CrMn7Si2B3 (space group Pmmn), (001) surface by DFT-r2SCAN (remark: on the Mn side of (001), next to Cr and Mn) → r2SCAN activation energy for dissociation of adsorbed N2 0.63 eV, E_ads(dissociated N2, adjacent fragments, r2SCAN) -1.94 eV
Mn8Si2B3 (space group Pmmn), (001) facet by DFT-r2SCAN (remark: on the Mn side of (001), next to Mn) → r2SCAN activation energy for dissociation of adsorbed N2 0.86 eV, E_ads(dissociated N2, adjacent fragments, r2SCAN) -1.99 eV, ETS for N2 dissociation in r2SCAN -0.10 eV
Lu2Ru2Sn (space group C2/c), (11-1) surface by DFT-r2SCAN (remark: on (11−1), next to Lu and Ru) → r2SCAN activation energy for dissociation of adsorbed N2 0.96 eV, E_ads(dissociated N2, adjacent fragments, r2SCAN) -1.49 eV
Ba2EuZn2 (space group Cmcm), (010) surface by DFT-r2SCAN (remark: on (010), next to Ba and Zn) → r2SCAN activation energy for dissociation of adsorbed N2 1.17 eV, E_ads(dissociated N2, adjacent fragments, r2SCAN) -2.24 eV, ETS for N2 dissociation in r2SCAN -0.23 eV
TaMoB2 (space group P21/m), (21-1) facet by DFT-r2SCAN (remark: on (21−1), next to B, Mo and Ta) → r2SCAN activation energy for dissociation of adsorbed N2 0.60 eV, E_ads(dissociated N2, adjacent fragments, r2SCAN) -2.19 eV
TiRu3Al2 (space group P-3m1), (11-20) facet by DFT-r2SCAN (remark: on (11−20), next to Ru and Ti) → r2SCAN activation energy for dissociation of adsorbed N2 1.27 eV, ETS for N2 dissociation in r2SCAN -0.34 eV
BaCaZn (space group Cmcm), (010) facet by DFT-r2SCAN (remark: on (010), next to Ba, Ca and Zn) → r2SCAN activation energy for dissociation of adsorbed N2 1.08 eV
LaSn (space group Pnma), (410) surface by DFT-r2SCAN (remark: on (410), next to La and Sn) → r2SCAN activation energy for dissociation of adsorbed N2 0.67 eV